DFT results

Formula & Symmetry & Method & Result \\
\hline
triclinic AuAsS₄ & P1̄ & r²SCAN+rVV10 & mean Bader basin volume (Au) 24.4 Å³; mean Bader basin volume (As) 14.8 Å³; mean Bader basin volume (S) 29.0 Å³ \\
monoclinic AuLa₃C & P2₁/m & r2SCAN meta-GGA & mean Bader basin volume (La) 27.3 Å³; mean Bader basin volume (Au) 37.1 Å³; mean Bader basin volume (C) 18.7 Å³ \\